Calculated properties

Formula  Symmetry  System  Functional  Remark  Result
orthorhombic Pd3Rb2S4  Fddd  neutral V_{S} defect, S-rich  r2SCAN meta-GGA  -  E_form 2.2 eV
CaMg17Zn18Se18S18  P3m1  (11-20) surface  r2SCAN meta-GGA  -  ionization potential (IP) 6.2 eV
TaON  C2/m  interstitial Cd  the study of a defect (r2SCAN, against HSE06's band edges, with one trapped carrier's self-interaction removed)  -  defect formation energy for a midgap Fermi level, minimized over the allowed atomic chemical potentials -0.19 eV; interstitial E_f at E_F = E_g/2 (elemental chemical potential) -0.19 eV
Sr8Sb5Cl  I-4  -  G0W0 with spin-orbit coupling  -  calculated E_g 1.7 eV
Ca3Pt2Ge3  Cmcm  neutral Pt vacancy  DFT (PBEsol)  -  change in net spin moment caused by a single vacancy 0.00 μ_B
BaSiO3  P212121  N on O's site  the study of a defect in DD-RSH-CAM (with r2SCAN's lattice and size correction)  -  donor level below the CBM (DD-RSH-CAM) 6.25 eV; defect acceptor level above the VBM (DD-RSH-CAM) 3.97 eV; DD-RSH-CAM energy separation between the deepest defect level and the nearer of the VBM and CBM 3.97 eV
alpha-copper(II) phosphinate  -  -  r2SCAN+rVV10  -  heat of formation -1.0 eV atom⁻¹
monoclinic Mo5Nb5Si6  Cm  (20-3) face  r2SCAN meta-GGA  -  surface energy σ 2.7 J/m²
tetragonal InPd3Zr8  P4/mmm  (110) face  r2SCAN meta-GGA  -  WF 3.9 eV
Nb2IrB2  Pnnm  (110) surface  r2SCAN meta-GGA  -  WF 4.3 eV
orthorhombic LaNi2Rh3  Cmmm  -  r2SCAN meta-GGA  the magnetic order is undecided  net magnetic moment μ 0.0 Bohr magnetons per atom
hexagonal Al9Co2Na  P6/mmm  -  r2SCAN meta-GGA  -  average energy of a set of vacancies 1.95 eV
orthorhombic GePdTi  Pnma  -  r2SCAN meta-GGA  -  density 8.12 g/cm³; ΔE vs. competing phases -77 meV atom⁻¹; E_coh 4.96 eV atom⁻¹; electronic density of states at the Fermi level N(E_F) 0.11 per eV per atom
PrMg2Ni8Pd  R-3m  -  r2SCAN meta-GGA  4f levels left out  calculated E_g 0.0 eV
monoclinic CoGa3N20O56  C2  -  HSE06 hybrid DFT  -  calculated E_g 3.4 eV
Cu2AuAsTe4  I-42m  -  r2SCAN+rVV10  -  heat of formation 0.0 eV atom⁻¹
monoclinic Pd5Si  C2/m  B_{i} defect  r2SCAN meta-GGA  -  B binding energy (one added atom) 0.39 eV; effective volume of one added boron atom 9.2 Å³; difference in total cell magnetic moment (with minus without one interstitial B atom) 0.00 μ_B
rhombohedral HfN2Sc  R-3m  (10-14) face  the study of adsorption in HSE06 (starting from r2SCAN's structures)  -  HSE06 adsorption energy of H -0.23 eV
hexagonal CoRu3  P-6m2  (0001) face  r2SCAN meta-GGA  -  surface energy σ 2.4 J/m²
RaSrV4N8  P-31m  -  r2SCAN meta-GGA  -  density 4.99 g/cm³; ΔE vs. competing phases -24 meV atom⁻¹; E_coh 5.47 eV atom⁻¹
Sc4SeS2  R-3m  -  r2SCAN meta-GGA  -  density 3.87 g/cm³; ΔE vs. competing phases 33 meV atom⁻¹; E_coh 5.23 eV atom⁻¹; electronic density of states at the Fermi level N(E_F) 0.46 per eV per atom
CuMgO2  Cmme  -  r2SCAN meta-GGA  -  particle flatness (Wulff model) 1; percentage of total facet area from the dominant form in the equilibrium morphology 74 %; Wulff crystal sphericity 0.80
cubic Ge7Sn  P-43m  (110) face  r2SCAN+rVV10  -  surface energy σ 1.2 J/m²
orthorhombic UGe2 (uranium digermanide)  Cmmm  Ga at infinite dilution  r2SCAN meta-GGA  -  E_sol(Ga) -0.24 eV; solution energy of Ga referenced to its chemical potential at saturation 0.30 eV; Ga impurity relaxation volume Ω_rel 0.0 Å³; solution enthalpy difference (at saturation minus from the element) 0.54 eV